We ran B3LYP-D4/C-PCM with no outer waters on aqueous [Pb(OH)2(H2O)2] (distorted seesaw, singlet) and found that its bond length R(Pb–OH) is 2.248 Å, its minimum Pb–O(H2O) bond distance is 2.726 Å and its Pb–H2O bond length (max) is 2.742 Å.